compound  space group  case  theory  result
Rb2Na3Br5  C2/m  -1% uniaxial strain along [001]  r2SCAN  longest distance from Na to its first shell of neighbours 3.055 Å; mean transverse strain 0.300 %
NaHg  Cmcm  under 2 GPa  PBEsol  longest distance from Na to its first shell of neighbours 4.353 Å; change in volume -8.986 %
orthorhombic NaBF4  -  uniaxially strained by +2.4% along [001]  PBEsol  longest distance from Na to its first shell of neighbours 2.530 Å; mean transverse strain -0.343 %
Na3Mn2BiO6  C2/m  at 10 GPa  HSE06  longest distance from Na to its first shell of neighbours 2.492 Å; change in volume -8.910 %
NaH6PO6  P2_12_12_1  -  r2SCAN  longest distance from Na to its first shell of neighbours 2.494 Å
O'3-NaNiO2  C2/m  +0.75% isotropic strain within the (001) plane  r2SCAN  longest distance from Na to its first shell of neighbours 2.348 Å; strain normal to the (001) plane -0.441 %
Na2LiCa6N3Se3  C2/m  -1.5% isotropic strain within the (100) plane  r2SCAN  longest distance from Na to its first shell of neighbours 2.319 Å; strain normal to the (100) plane 0.823 %
ordered NaSi0.75Ge0.25  Pmm2  +1% isotropic strain within the (010) plane  r2SCAN  longest distance from Na to its first shell of neighbours 3.861 Å; strain normal to the (010) plane -0.372 %